Calculated properties

GGA-PBEsol gives Al3RuSc4 [Im-3m] a volume per atom of 18.0 Å3/atom. GGA-PBEsol predicts that CuNaNb2O6 [R3] has a volume per atom of 11.3 Å3/atom. SevenNet-0 (machine-learned potential) predicts that Pb3SSe2 [C2/m] has a volume per atom of 29.1 Å3/atom. MACE-MPA-0 (machine-learned potential) gives AgCa2Co [P4/mmm] (ε_biax = -2% in the (001) plane) a volume per atom of 22.5 Å3/atom. MACE-MPA-0 (machine-learned potential) gives Al3GaO8Zn2 [Cm] a volume per atom of 10.4 Å3/atom. GGA-PBEsol gives C4Mo2TaW [P-6m2] (-3% axial strain in the [1-100] direction) a volume per atom of 12.0 Å3/atom. GGA-PBEsol predicts that Ga3In2N6Y [P3m1] (ε_biax = -0.75% in the (0001) plane) has a volume per atom of 13.6 Å3/atom. EAM (force field) predicts that PtW [Pmma] has a volume per atom of 16.8 Å3/atom.